ZrN (Fm3̄m), suspended 0.62 nm diameter [111]-oriented nanowire, Zr₁₀N₁₀ per period, 20 atoms in total by r²SCAN => fraction of bulk bonds broken in the ideal cut (bond cutoff 2.75 Å) 37 %, fraction of atoms with CN < CN_bulk in the ideal bulk-truncated structure 80 %